orthorhombic YTiCu$_2$Pd$_4$ in Pmm2 | LDA (remark: doubtful: it includes the strain energy of another functional's geometry) | energy of mixing ΔE$_{mix}$ (reference states: YTiPd$_6$ and YTiCu$_6$, both in space group Pmm2): -40.26 meV atom⁻¹
Au8Zn2Sn in C2/m, (100) surface, 21.2 Å film | vdW-DF-cx | WF: 4.91 eV
monoclinic Hf$_4$ZrS$_5$Se$_5$ in Cm, 2D sheet, thickness of 2 layers | HSE06+D3 | calculated lowest direct bandgap: 1.457 eV
rhombohedral Sn$_4$BiTe$_5$ in R-3m, neutral Bi-on-Te antisite (site 1 of 3), supercell size: 30 atoms, reference: pure elements | MACE-MPA-0 (machine-learned potential) | formation energy: 0.96 eV
tetragonal Pd$_7$CuAs$_2$ in I4/mmm, Ge atom occupying an As lattice site, 1-in-6 replacement | AM05 (remark: doubtful: it includes the strain energy of another functional's geometry) | substitutional energy: -0.33 eV
cubic InSnBi in F-43m, (110) surface, 7.8 Å slab | LDA (remark: doubtful: it includes the strain energy of another functional's geometry) | γ$_{surf}$: 0.39 J/m^2
CdZn2Se3 in Cc | HSE | lattice constant a: 7.153 Å | b: 12.42 Å | lattice parameter c: 7.137 Å | density ρ: 5.325 g cm⁻³ | average nearest-neighbor distance: 2.496 Å | conventional-cell β: 109.2 °
orthorhombic La$_5$NiTe$_2$ in Pbam, (100) surface, 4.0 Å slab | HSE | calculated energy band gap: 0.00 eV
rhombohedral SrY$_4$Se$_5$ in R-3m, Lu atom occupying an Y lattice site (site 2 of 2), with 25% lutetium | vdW-DF | electronic DOS in a window of about ±0.4 eV centered on the Fermi energy: 0.410 states/eV per atom
orthorhombic CdHgZn$_3$Se$_5$ in Imm2, (100) surface, 6.2 Å slab | r²SCAN | ionization potential: 5.53 eV
monoclinic La$_2$PdZn in P2$_1$/m, (100) surface, 11.1 Å slab | r²SCAN | electronic DOS in a window of about ±0.2 eV centered on the Fermi energy: 1.068 states/eV per atom
tetragonal NiAu$_4$Cu$_5$ in P4/mmm | GGA-PBEsol (remark: without LO-TO splitting) | highest-frequency Γ mode without LO–TO splitting: 253 cm-1